Calculated properties

Crystal	Symmetry	Case	Theory	Remark	Result	lab value
Ba3Sr3Au4Zn4As8	#12	-	PET-MAD-S 1.6+D3(BJ) (machine-learned potential)	-	atomic volume 24.7 A^3/atom	-
Pt2PdF9	#150	neutral F vacancy (next to 2 Pt), 36-atom supercell, referenced to the pure elements	HSE06	doubtful: it includes the strain energy of another functional's geometry	energy of formation 1.41 eV	-
Ti4CO	#109	-	PBEsol+DMFT	-	long-time d-shell moment in the paramagnet (maximum over sites) 0.103 Bohr magnetons; largest instantaneous d-shell magnetic moment 1.592 Bohr magnetons; quasiparticle mass enhancement 1.202	-
A15 trichromium silicide	-	substitutional Cd impurity at the Cr site, on 1 of 24 sublattice sites	r2SCAN+rVV10	-	density of states within about 0.4 eV of the Fermi energy 0.702 states/eV per atom	-
MoWS3	#6	-	r2SCAN	-	ρ 7.466 g cm⁻³; mean nearest-neighbor separation 2.388 Å; unit-cell parameter a 6.133 Å; lattice parameter b 3.222 Å; c-axis lattice parameter 8.680 Å; β angle of the conventional unit cell 102.8 degrees	-
TiGeO4	#14	(001) facet, 9.8 Å thick	r2SCAN+rVV10	-	electron affinity (EA) 4.73 eV	-
SnO	Pca21	-	r2SCAN+rVV10	-	unit-cell parameter a 5.342 Å; lattice parameter b 5.619 Å; c-axis lattice parameter 5.069 Å; ρ 5.881 g cm⁻³; mean nearest-neighbor separation 2.102 Å; mean interlayer distance 5.619 Å	SnO (tetragonal, P4/nmm): density = 6.446 g/cm³
Sc2Hf2Ir3	#166	substitutional Ag impurity at the Ir site (11-fold site), on 1 of 21 sublattice sites	LDA	doubtful: it includes the strain energy of another functional's geometry	substitution energy 2.56 eV	-
ZrNbGa	#129	(100) facet, 5.7 Å thick	r2SCAN	-	density of states within about 0.2 eV of the Fermi energy 1.053 states/eV per atom	-
MgHf2C	R3m	(11-20) surface, 9.8 Å film	BEEF-vdW	-	density of states within about 0.2 eV of the Fermi energy 0.711 states/eV per atom	-
TiCo2Se3	#11	-	LDA	-	density of states within about 0.4 eV of the Fermi energy 0.776 states/eV per atom; spin polarization near EF -59.54 %; largest local magnetic moment (spin contribution) 1.624 Bohr magnetons	-
Nb5AlSn2	#140	(101) facet, 11.6 Å thick	HSE06	-	density of states within about 0.2 eV of the Fermi energy 0.513 states/eV per atom	-
ScZr3Sn2	#115	neutral Sn vacancy, 24-atom supercell, referenced to the pure elements	r2SCAN	-	energy of formation 4.04 eV	-
Be2Ru	#194	-	r2SCAN	-	atomic volume 9.5 A^3/atom	-
Fr2Cs2CuBr3	#65	-	PBEsol	-	avg. distance from Cs to its 6 NNs 3.627 Å	-
BiSbTe2Se	-	neutral Te-on-Se antisite (next to 3 Sb) in a sheet, 20-atom cell	PBE0@PBE	doubtful	ionization energy 5.71 eV	-
BaCu2Al	#194	(10-10) facet, 3.7 Å thick	optPBE-vdW	doubtful	density of states within about 0.2 eV of the Fermi energy 0.777 states/eV per atom	-
AcRhH6	R-3m	Ti substituting for Rh, 1 in 4	PBEsol	-	substitution energy 2.14 eV	-
CrRu3	#187	substitutional W impurity at the Cr site, on 1 of 9 sublattice sites	r2SCAN	-	density of states within about 0.4 eV of the Fermi energy 0.995 states/eV per atom	-
InAl3P2Sb2	#35	substitutional S impurity at the Sb site, dopant: S, 12.5%	r2SCAN	-	unit-cell parameter a 8.195 Å; lattice parameter b 8.329 Å; c-axis lattice parameter 5.941 Å; mean dopant-site bond length (CN = 4) 2.504 Å; per-atom volume change ΔV/V0 -2.241 %	-
AlB2-type HfB2	P6/mmm	(10-11) surface, 14.9 Å film	HSE06	doubtful: it includes the strain energy of another functional's geometry	E_surf 3.18 J/m2	-
HfSnPtSe6	-	substitutional Pb impurity at the Sn site in a sheet, on 1 of 4 sublattice sites	PBEsol	-	ionization energy 5.71 eV	-
AlSiO3	#162	(10-10) facet, 12.3 Å thick	r2SCAN	-	E_surf 1.56 J/m2	-
ordered Rb0.5Li0.5Cl	#63	(100) facet, 8.2 Å thick	HSE06	-	E_surf 0.19 J/m2	-